{"compound": "Ni4Ir3", "space_group": "I4/mmm", "method": "DFT-r2SCAN", "remark": "metallic, and in good metals electrons carry most of the heat", "ratio of bulk to shear moduli (K/G)": 1.91, "longitudinal sound velocity v_L [km s⁻¹]": 5.30, "transverse sound velocity [km s⁻¹]": 2.94, "v_m [km s⁻¹]": 3.28, "θ_Debye [K]": 422, "glass limit of κ_lat [W/(m K)]": 1.2}
{"compound": "La5PtIn2", "space_group": "Pbam", "method": "DFT-r2SCAN", "remark": "metallic, and in good metals electrons carry most of the heat", "ratio of bulk to shear moduli (K/G)": 3.00, "longitudinal sound velocity v_L [km s⁻¹]": 2.97, "transverse sound velocity [km s⁻¹]": 1.43, "v_m [km s⁻¹]": 1.60, "θ_Debye [K]": 149, "glass limit of κ_lat [W/(m K)]": 0.32}